{"formula": "CBrN", "sg": "P4/nmm, No. 129", "case": "at a pressure of 1 GPa", "xc": "PET-OMAD-S+D3(BJ) (machine-learned potential)", "softest optical mode frequency at q = 0 (negative if unstable) [cm-1]": 76.11}
{"formula": "tungsten carbide (WC)", "sg": "P2₁3, No. 198", "xc": "RPA@r²SCAN", "E_form [eV/atom]": 0.73, "measured": "WC (P-6m2): formation enthalpy = -38.07 kJ/mol (298 K)"}
{"formula": "Hf₃TiO₈", "sg": "P4̄m2, No. 115", "case": "with the lattice vectors of Hf₃ZrO₈", "xc": "PBEsol", "average electron effective mass [m_e]": 1.25}
{"formula": "B2 rhodium aluminide", "case": "-1% equibiaxial strain in (110)", "xc": "r2SCAN", "calculated band gap [eV]": 0.00}
{"formula": "Ge₃Te₄", "sg": "R3̄m, No. 166", "case": "at a pressure of 1 GPa", "xc": "rev-vdW-DF2", "atomic volume [A^3/atom]": 27.0}
{"formula": "Zr₄Ag₃Pt₅Sn₄", "sg": "P4̄3m, No. 215", "xc": "PBEsol", "E_form [eV/atom]": -0.58}
{"formula": "CoWF6", "sg": "R-3", "xc": "PBEsol", "density of states within about 0.2 eV of the Fermi energy [states/eV per atom]": 0.734, "spin polarization around the Fermi energy [%]": -100, "largest on-site spin moment [Bohr magnetons]": 2.417}
{"formula": "CuH₃NBr", "sg": "P2₁, No. 4", "xc": "PBEsol", "E_form [eV/atom]": -0.44, "measured": "CuH3NBr (phase not stated): formation enthalpy = -52.3 kcal/mol (single crystal)"}
{"formula": "C₂₂H₃₂O₄", "sg": "P1̄, No. 2", "xc": "r²SCAN+D3(BJ)-ATM", "E_form [eV/atom]": -0.20}
{"formula": "Nb₄Zn₃", "sg": "P6/mmm, No. 191", "xc": "PBEsol", "E_form [eV/atom]": -0.14}
{"formula": "Al₂Nb₂C₃", "sg": "C2/m, No. 12", "xc": "PBEsol", "atomic volume [A^3/atom]": 11.5}
{"formula": "C₈H₁₆N₂O₈S₂", "sg": "P1̄, No. 2", "case": "-0.5% uniaxial deformation along [001]", "xc": "r²SCAN+D3(BJ)", "energy difference ΔE with respect to the unstrained lattice [meV atom⁻¹]": -0.030, "uniaxial stress σ (positive in tension) [GPa]": -0.122}
{"formula": "GaAlB₂P₄", "sg": "P3m1, No. 156", "xc": "RPA@r²SCAN", "E_form [eV/atom]": -0.30}
{"formula": "MgPb₂I₆", "sg": "C2/m, No. 12", "xc": "MS-PBEl", "directionally averaged hole effective mass (harmonic mean) [m_e]": 1.164}
{"formula": "Ca₂LaInS₄", "sg": "P2/m, No. 10", "case": "biaxially strained by +2.4% in the (001) plane, cell otherwise fixed", "xc": "r²SCAN0", "calculated smallest valence-to-conduction band gap at the same k-point [eV]": 2.174}
{"formula": "Pb₃SnS₄", "sg": "P1̄, No. 2", "case": "42% unlike-species pairs, C2/m ordering", "xc": "PBEsol", "atomic volume [A^3/atom]": 25.1}
{"formula": "kesterite-type copper zinc germanium sulfide", "case": "-1% uniaxial deformation along [110]", "xc": "LDA", "energy difference ΔE with respect to the unstrained lattice [meV atom⁻¹]": 0.640, "uniaxial stress σ (positive in tension) [GPa]": -1.076}
{"formula": "Cu₃SbTe₄", "sg": "Pmm2, No. 25", "case": "Amm2 configuration", "xc": "r2SCAN", "remark": "doubtful: it includes the strain energy of another functional's geometry", "E_form [eV/atom]": -0.05}
{"formula": "VCo6Ge", "sg": "P4/mmm", "case": "-1% biaxial strain in the (001) plane", "xc": "LDA", "calculated band gap [eV]": 0.00}
{"formula": "Mg3STe2", "sg": "Imm2", "xc": "LAK", "E_form [eV/atom]": -1.17}
{"formula": "HfZrSeS₅", "sg": "Pm, No. 6", "xc": "DD-r²SCANH", "calculated smallest valence-to-conduction band gap at the same k-point [eV]": 2.082}
{"formula": "Li₂BaCrO₄", "sg": "I4̄2m, No. 121", "case": "AFM ↑↓↑↓", "xc": "MN15-L", "magnetic moment per atom [Bohr magnetons per atom]": 0.00}
{"formula": "TaB2", "sg": "R-3m", "xc": "PBEsol", "E_form [eV/atom]": -0.70, "measured": "TaB2 (hexagonal, P6/mmm): formation enthalpy = -52 kcal/mol"}
{"formula": "GeSc2Te4", "sg": "I-4m2", "xc": "HISS", "calculated band gap [eV]": 0.99}
{"formula": "Nb2MoTe6", "sg": "C2/m", "case": "-1% biaxial strain in the (100) plane", "xc": "r²SCAN+D3(BJ)", "atomic volume [A^3/atom]": 26.3}
{"formula": "TiGa₇", "sg": "Fm3̄m, No. 225", "case": "-1% equibiaxial strain in (001)", "xc": "LDA", "density of states within about 0.2 eV of the Fermi energy [states/eV per atom]": 0.533}
{"formula": "Si₄SO₇", "sg": "R3, No. 146", "xc": "PBEsol", "average electron effective mass [m_e]": 0.32}
{"formula": "KBiSn₂O₆", "sg": "R3, No. 146", "xc": "r2SCAN", "atomic volume [A^3/atom]": 13.6}
{"formula": "WMoSSe₂Te", "sg": "P3m1, No. 156", "case": "-1% equibiaxial strain in (0001)", "xc": "r²SCAN+D3(BJ)", "strain component in the direction normal to (0001) [%]": 0.433}
{"formula": "La₈Cu₂Ag", "sg": "C2/m, No. 12", "case": "-2.4% equibiaxial strain in (010)", "xc": "r2SCAN", "lattice constant a [angstrom]": 18.42, "unit cell dimension b [angstrom]": 5.402, "length of lattice vector c [angstrom]": 6.959, "calculated density [g/cm^3]": 6.793, "avg. NN distance r_NN [angstrom]": 2.933, "minimum distance from La to its nearest neighbors [angstrom]": 2.807}
{"formula": "Rb₄RuO₄", "sg": "C2/m, No. 12", "xc": "PBEsol", "remark": "doubtful: the gap is so narrow that the bands may be inverted", "directionally averaged hole effective mass (harmonic mean) [m_e]": 4.967}
{"formula": "double perovskite Cs₂NaYBr₆", "case": "+0.8% equibiaxial strain in (001)", "xc": "rSCAN", "energy difference ΔE with respect to the unstrained lattice [meV atom⁻¹]": 0.490, "mean in-plane normal stress in the tension-positive convention [GPa]": 0.319}